Computed values

Crystal & System & Functional & Remark & Dipole moment change per cell upon adsorption (positive end outward = positive) [e Å] & ΔZPE for adsorption [eV] & ΔS_ads^harm at 250 °C, 1 bar [J/(mol K)] \\
\hline
β-Si3N4(0001) slab carrying 6.0 OH and 6.0 NH surface groups per nm² & (1,3-cyclohexadiene)(p-cymene)ruthenium adsorbed, cell footprint 1.50 nm² & r2SCAN+rVV10 & the slab has a lower form & 0.77 & 0.04 & -205 \\
amorphous SiO2 with 4.1 OH per nm² & WCl5 adsorbed, 1.45 nm² cell & r2SCAN+rVV10 & one patch of a glass that a learned potential made; the slab has a lower form & -0.20 & 0.01 & -195 \\